formula, symmetry, system, functional, γ_surf [J m⁻²]
KSCN, Pbcm, (012) surface, DFT-r2SCAN, 0.17
In2V2O7, C2/m, (111) surface, r2SCAN+U+rVV10, 1.17
monoclinic Hg2Ge2As3P, C2, (40-1) face, r2SCAN+rVV10, 0.65
InGe2SbTe5, P3m1, (11-20) surface, r2SCAN+rVV10, 0.46
tetragonal Ga15BiTe8Se32, I-4, (100) face, DFT-r2SCAN, 0.23
cubic InIr2Sc, Fm-3m, (110) face, DFT-r2SCAN, 1.77
tetragonal W7Ti, P4/mmm, (100) face, DFT-r2SCAN, 3.38
Cu4TiTe4, P-43m, (210) surface, DFT-r2SCAN, 0.46
tetragonal TaTi2Si2, P4/mbm, (211) face, DFT-r2SCAN, 2.33
hexagonal RuFe3Sc2, P6_3/mmc, (0001) face, r2SCAN+rVV10, 2.58
Pr2ErSi2, P4/mbm, (101) surface, DFT-r2SCAN, 1.32
monoclinic RuTa11Si24, C2, (130) face, DFT-r2SCAN, 2.20